Computed values

compound, symmetry, theory, magnetic moment per atom [μB/atom]
Y2MgTe4, Fd-3m, DFT (r2SCAN), 0.00
intermetallic Na2CuAg3, "P63/mmc, No. 194", DFT (r2SCAN), 0.00
Ac3SbS3, R3c, r²SCAN+rVV10, 0.00
KBaNiF7, P21/m, r²SCAN+U, 0.00
LaRu3Si2 (lanthanum ruthenium silicide), "P6/mmm, No. 191", DFT (r2SCAN), 0.00
YCu3As2 (yttrium copper arsenide), "P-3m1, No. 164", DFT (r2SCAN), 0.00
KLiBi2O6 (potassium lithium bismuth oxide), "R3, No. 146", DFT (r2SCAN), 0.00
intermetallic Mg10Pd9Au2, "I4/mmm, No. 139", DFT (r2SCAN), 0.00
Ba2Pd2As (barium palladium arsenide), "Immm, No. 71", DFT (r2SCAN), 0.00
cadmium metaphosphate (CdP2O6), "I-4, No. 82", DFT-LDA, 0.00
V-phase Sc2AlSi2, -, DFT (r2SCAN), 0.00
K2NiP, Cmcm, DFT (r2SCAN), 0.25